First-principles data

PdAu (P4/nmm); r²SCAN (remark: doubtful); near-Fermi-level density of states (DOS, window half-width ≈ 0.2 eV): 0.741 states/eV per atom
ZrTiN(100) (Pmn2₁, no. 31), 7.9 Å film; LDA; near-Fermi-level density of states (DOS, window half-width ≈ 0.2 eV): 0.822 states/eV per atom
CuO (P4₂/mmc, no. 131); PBE; near-Fermi-level density of states (DOS, window half-width ≈ 0.2 eV): 0.549 states/eV per atom; average vF: 2.997 10⁵ m/s
Rh, film with its surfaces parallel to the (311) planes, about 11 Å thick, with Pt for the outermost Rh; r²SCAN; near-Fermi-level density of states (DOS, window half-width ≈ 0.2 eV): 1.295 states/eV per atom
Ag2CuAl (Cm), (010) surface, 4.4 Å film; PBEsol; near-Fermi-level density of states (DOS, window half-width ≈ 0.2 eV): 0.508 states/eV per atom
InAsS₄ (P2/m, no. 10); PBE+D3(BJ) (remark: doubtful); near-Fermi-level density of states (DOS, window half-width ≈ 0.2 eV): 0.267 states/eV per atom
ZrTiSi2 (Pmn21), (100) surface, 7.5 Å film; LDA; near-Fermi-level density of states (DOS, window half-width ≈ 0.2 eV): 0.620 states/eV per atom
ordered PtGe₀.₅Si₀.₅, film with its surfaces parallel to the (001) planes, about 11 Å thick (on the ordered crystal's own axes), with Sn for the outermost Si; vdW-DF-C09; near-Fermi-level density of states (DOS, window half-width ≈ 0.2 eV): 0.254 states/eV per atom
β-PdCu(110), 14.7 Å film; LDA (remark: doubtful); near-Fermi-level density of states (DOS, window half-width ≈ 0.2 eV): 0.740 states/eV per atom
TaNbAsP(010) (Imm2, no. 44), 10.2 Å film; PBE; near-Fermi-level density of states (DOS, window half-width ≈ 0.2 eV): 0.548 states/eV per atom
Li₂CdSnGe₂(11-20) (R3m, no. 160), 6.7 Å film; PBE; near-Fermi-level density of states (DOS, window half-width ≈ 0.2 eV): 0.421 states/eV per atom
Ti₂BC(100) (P2₁/m, no. 11), 8.7 Å film; PBE; near-Fermi-level density of states (DOS, window half-width ≈ 0.2 eV): 0.359 states/eV per atom
full-Heusler TiFe₂Sn(110), 10.5 Å film; PBEsol (remark: doubtful); near-Fermi-level density of states (DOS, window half-width ≈ 0.2 eV): 0.961 states/eV per atom
Hf₃Sb(0001) (P6₃/mmc, no. 194), 7.7 Å film; PBE; near-Fermi-level density of states (DOS, window half-width ≈ 0.2 eV): 1.107 states/eV per atom
TaAsBr (R3m, no. 160), two-dimensional (2D) nanosheet, 2 layers; LDA; near-Fermi-level density of states (DOS, window half-width ≈ 0.2 eV): 0.998 states/eV per atom
Cu, film with its surfaces parallel to the (111) planes, about 10 Å thick, with Ni for the outermost Cu; revPBE; near-Fermi-level density of states (DOS, window half-width ≈ 0.2 eV): 1.023 states/eV per atom; spin polarisation near the Fermi level: -58.99 %; maximum spin magnetic moment on a single atom: 0.500 μ_B
Rh₃Si₂(0001) (P-3m1, no. 164), 5.0 Å film; WC; near-Fermi-level density of states (DOS, window half-width ≈ 0.2 eV): 0.570 states/eV per atom
Li, (0001) film, about 10 Å thick; r²SCAN; near-Fermi-level density of states (DOS, window half-width ≈ 0.2 eV): 0.476 states/eV per atom
TiSe(100) (Pnma, no. 62), 9.6 Å film; PBEsol; near-Fermi-level density of states (DOS, window half-width ≈ 0.2 eV): 0.791 states/eV per atom
SrCu₄As₂(10-10) (R-3m, no. 166), 3.6 Å film; LDA; near-Fermi-level density of states (DOS, window half-width ≈ 0.2 eV): 0.285 states/eV per atom
HfZr₂N₃ (Immm, no. 71); PBE; near-Fermi-level density of states (DOS, window half-width ≈ 0.2 eV): 0.312 states/eV per atom
MoGeSi (Cmcm); r²SCAN (remark: doubtful); near-Fermi-level density of states (DOS, window half-width ≈ 0.2 eV): 0.096 states/eV per atom
WP₂(100) (C2/m, no. 12), 3.7 Å film; PBEsol (remark: doubtful); near-Fermi-level density of states (DOS, window half-width ≈ 0.2 eV): 0.395 states/eV per atom
CaZrCo₄Si₄(010) (C2/m, no. 12), 5.7 Å film; PBEsol; near-Fermi-level density of states (DOS, window half-width ≈ 0.2 eV): 0.784 states/eV per atom
CoNi2Al2 (Imm2); PBE; near-Fermi-level density of states (DOS, window half-width ≈ 0.2 eV): 0.954 states/eV per atom
B2 CoFe; PBEsol; near-Fermi-level density of states (DOS, window half-width ≈ 0.2 eV): 0.723 states/eV per atom; average vF: 3.386 10⁵ m/s; spin polarisation near the Fermi level: -60.31 %; maximum spin magnetic moment on a single atom: 2.776 μ_B [experimental value: ordered moment 3.05 μB (ordered CsCl type, for Fe, approximate)]
TaNbN(100) (P4/nmm, no. 129), 6.3 Å film; PBE; near-Fermi-level density of states (DOS, window half-width ≈ 0.2 eV): 0.795 states/eV per atom
VCoSi (Pnma), (100) surface, 11.9 Å film; PBE; near-Fermi-level density of states (DOS, window half-width ≈ 0.2 eV): 0.792 states/eV per atom
δ-WN; LDA; near-Fermi-level density of states (DOS, window half-width ≈ 0.2 eV): 0.498 states/eV per atom; average vF: 7.247 10⁵ m/s
NiCoPtAl₃(110) (P4mm, no. 99), 6.1 Å film; PBE; near-Fermi-level density of states (DOS, window half-width ≈ 0.2 eV): 0.609 states/eV per atom
ε-TaN(10-10) (P-62m, no. 189), 16.5 Å film; AM05; near-Fermi-level density of states (DOS, window half-width ≈ 0.2 eV): 0.237 states/eV per atom
IrPt(10-10) (R-3m, no. 166), 5.5 Å film; LDA; near-Fermi-level density of states (DOS, window half-width ≈ 0.2 eV): 1.557 states/eV per atom